First-principles data

Compound	System	Method	TS Ir···C distance (bond cleavage) [Å]	d(C–O) at the transition state for the incipient bond [Å]	abs(ν_imag) at the TS, rigid slab [cm-1]	q_ads(TS), net Bader charge [e]	Zero-point energy correction to the forward activation energy [eV]
the reaction Ir(hfac)(CO)2* + O* → Ir(hfac)(CO)* + CO2* on Ir(111)	hfac: hexafluoroacetylacetonate	rev-vdW-DF2	2.42	1.79	367	-1.16	0.00